DFT results

## (11-20)-oriented PtPd2Ge4 surface (No. 166), film thickness 3.9 Å
r²SCAN results
surface formation energy: 0.9 J/m2

## Cu2CdSiS4 (No. 31), Ga(Cd) center, 1/4 substitution
GGA-PBEsol results
remark: doubtful: the moment doesn't fit the electron count, so bands are partly filled on this k-mesh
net μ_spin per cell: 0.791 Bohr magnetons
maximum site-projected spin moment: 0.175 Bohr magnetons

## tetragonal FeKO2 (I-42d, tetragonal), Rb-for-K substitution, sublattice concentration 1/8
vdW-DF-cx results
calculated width of the largest electronic gap close to E_F: 1.440 eV
calculated occupied-unoccupied gap: 1.440 eV

## (10-11)-oriented D019 WIr3 surface (No. 194), film thickness 12.9 Å
HSE results
electron work function: 4.8 eV

## Pd2In (C2/m)
BLYP results
D(E) averaged from about 0.2 eV below to about 0.2 eV above E_F: 0.290 states/eV per atom

## CaV2O5 (No. 11)
r2SCAN+D3(BJ)-ATM results
remark: doubtful
calculated width of the largest electronic gap close to E_F: 2.033 eV

## YSn3, (111)-oriented film, ≈11-Å-thick layer
GGA-PBEsol results
a-axis length: 6.563 Å
mean NN distance: 3.138 Å
distance between the outermost atomic planes: 8.194 Å

## ordered Sr0.75Ca0.25O (No. 221)
SCAN+rVV10 results
calculated bandgap: 3.7 eV

## (100)-oriented Rh2O3(II)-type Fe2O3 surface, film thickness 3.4 Å
HSE results
remark: doubtful: it includes the strain energy of another functional's geometry
surface formation energy: 1.1 J/m2
experimental value: Fe2O3 (R-3c): mean surface energy = 1.35 J/m² (300 K)

## IrGaO4 (I41md), neutral O interstitial, 24-atom cell
LDA results
D(E) averaged from about 0.4 eV below to about 0.4 eV above E_F: 0.441 states/eV per atom

## GaGeSe (No. 166)
LDA results
enthalpy of formation: -0.4 eV per atom

## (11-20)-oriented Mg2Cd3S4Se surface (No. 160), film thickness 4.1 Å
r²SCAN results
calculated bandgap: 2.7 eV

## CaWO4 (No. 141), vanadium substitutional on tungsten, 1/6 substitution
HSE results
calculated width of the largest electronic gap close to E_F: 4.273 eV
calculated occupied-unoccupied gap: 1.105 eV
net μ_spin per cell: 1 Bohr magnetons
maximum site-projected spin moment: 0.272 Bohr magnetons

## B1 ZrC, Mo(Zr) center, 1/16 substitution
OFR2 results
remark: doubtful: it includes the strain energy of another functional's geometry
substitution energy E_sub: 2.1 eV

## Ca2IrRhSi2 (No. 11)
GGA-PBEsol results
enthalpy of formation: -0.8 eV per atom

## AgCu4Al3 (Pmma), Au substituting for Ag, 1 in 4
r2SCAN+SOC results
remark: doubtful: it includes the strain energy of another functional's geometry
substitution energy E_sub: -0.6 eV

## Sc3GaO (No. 47)
GGA-PBEsol results
Debye temperature derived from elastic moduli: 406.4 K

## RbHgF2Br (P21/m)
PET-MAD-S 1.6 (machine-learned potential) results
lowest zone-center optical phonon frequency (negative if imaginary): 39.24 cm^-1

## RuBi2O6 (No. 12), S(Bi) center (8-fold site), 1/8 substitution
PBEsol+DMFT results
maximum long-time d-shell magnetic moment in the paramagnetic phase: 0.446 Bohr magnetons
largest instantaneous d-shell magnetic moment: 1.717 Bohr magnetons

## MgTiF6 (No. 225), Zn(Mg) center, 1/4 substitution
r²SCAN results
a-axis length: 7.707 Å
average of the 6 shortest interatomic distances from the doping site: 1.993 Å
atomic volume change ΔΩ/Ω_0: 0.750 %

## Sr2AgGa (No. 11), neutral V(Ga) center, vs. pure elements, 32 atoms/cell
GGA-PBEsol results
defect formation enthalpy ΔH_f: 1.0 eV

## Co6BSn2 (No. 225)
BEEF-vdW results
D(E) averaged from about 0.4 eV below to about 0.4 eV above E_F: 1.171 states/eV per atom
spin polarization ratio near the Fermi energy: -38.29 %
maximum site-projected spin moment: 0.589 Bohr magnetons

## Rh2Al5 (No. 194)
r²SCAN results
a-axis length: 7.897 Å
lattice constant c: 7.839 Å
experimental value: a = 7.893, c = 7.854 Å (D8_11)

## Ti3WAl2 (No. 123), Cr(W) center, 1/4 substitution
GGA-PBEsol results
substitution energy E_sub: 0.2 eV

## Cs2PdCuCl6 (No. 139)
LDA results
D(E) averaged from about 0.4 eV below to about 0.4 eV above E_F: 0.371 states/eV per atom

## (11-20)-oriented Ti2Ru4PtAl3 surface (No. 160), film thickness 6.4 Å
r²SCAN results
surface formation energy: 2.5 J/m2

## ordered InTe0.5S0.5 (No. 8)
PET-OMAD-S+D3(BJ) (machine-learned potential) results
shear modulus (VRH average): 14.70 GPa
VRH-averaged elastic modulus E: 38.55 GPa
Poisson's ratio from the Hill-averaged bulk and shear moduli: 0.311

## Li4CuNBr2 (No. 71)
HSE results
remark: doubtful
electron effective mass: 0.47 m0

## Th3As4 (No. 220), Sn(As) center, 1/16 substitution
GGA-PBEsol results
optical reflectivity at a wavelength of 589 nm: 50.12 %
optical constant k at λ = 589 nm: 2.425
n(193 nm): 1.533
optical constant k at λ = 193 nm: 2.631

## FeCoSi (No. 62), Ga(Si) center, doped with 12.5% gallium
SCAN+rVV10 results
D(E) averaged from about 0.4 eV below to about 0.4 eV above E_F: 0.645 states/eV per atom
spin polarization ratio near the Fermi energy: -43.14 %
net μ_spin per cell: 24.31 Bohr magnetons
maximum site-projected spin moment: 2.565 Bohr magnetons

## Sr5Ge2Si (No. 140), Pb(Si) center, 1/4 substitution
TASK results
D(E) averaged from about 0.4 eV below to about 0.4 eV above E_F: 0.221 states/eV per atom

## (10-10)-oriented Ni2Cu7 surface (No. 162), film thickness 15.0 Å
HSE results
calculated bandgap: 0.0 eV